First-principles data

Within DFT (r2SCAN), the (10-10) surface of Fe5Si3 (P63/mcm) is found to have an E_vac − E_F of 4.88 eV.
Within DFT (PBEsol), CrFeB2 (No. 26) is found to have a ΔH_f of -0.47 eV/atom.